DFT results

MnP-type NiSi [Pnma] (+2% uniaxial strain along [100]) was studied in DFT (PBEsol), where its DOS within ~0.2 eV of E$_F$ equals 0.250 states/eV per atom, its E(ε) − E(0) equals 2.675 meV/atom and its uniaxial stress (+ tensile, − compressive) equals 3.691 GPa.
monoclinic ScTaO$_4$ [C2/c] (ε$_{biax}$ = -3.6% in the (001) plane) was studied in PET-OMat-S+D3(BJ) (machine-learned potential), where its mean atomic volume equals 11 Å^3/atom.
Hg3Zn2Al [Cmmm] was studied in r2SCAN meta-GGA, where its DOS within ~0.2 eV of E$_F$ equals 0.291 states/eV per atom.
Within r2SCAN meta-GGA, Na2Ag2Al [Immm] is found to have a mean atomic volume of 23 Å^3/atom.